First-principles data

crystal, symmetry, system, theory, V/N [Å3/atom]
BaLaFeRuO6, I-4, -, MACE-MPA-0 (machine-learned potential), 13.0
ZnCd2PbSe4, Pm, Pm order with 46% unlike pairs, DFT (PBEsol), 28.7